DFT results

formula, space group, theory, enthalpy of formation [eV per atom]
Pb2S3SeZn2, R-3m, DFT-HSE06, -0.52